Computed values

compound & system & method & average Z*_Born(Eu) [e] & average Z*_Born(Hf) [e] & average Z*_Born(Zr) [e] & average Z*_Born(O) [e] \\
\hline
monoclinic P21/c Hf0.5Zr0.5O2 with 12.5% cation-site Eu doping and 3.12% of O sites vacant for charge compensation & cell and ions relaxed to zero stress, single Hf14Zr14Eu4O62 SQS cell & r²SCAN+rVV10 & 4.02 & 5.12 & 5.19 & -2.59 \\